We ran HSE06 hybrid DFT on an O vacancy near where SiO2 meets the (1-100) face of 4H-SiC (1.2 Å deep in the a-SiO2 layer measured from interface 2, bonded to 2 Si) (remark: one site in one model; a metastable level; the defect moves or rebonds away from this site; this method missed its lab check) and found that its transition level above valence band of 4H-SiC (0/-1) is 2.62 eV, its transition level below conduction band of 4H-SiC (0/-1) is 0.52 eV, its transition level above valence band of amorphous SiO2 (0/-1) is 5.08 eV, its transition level below conduction band of amorphous SiO2 (0/-1) is 2.39 eV, its transition level above valence band of 4H-SiC (-1/-2) is 2.39 eV and its transition level below conduction band of 4H-SiC (-1/-2) is 0.74 eV.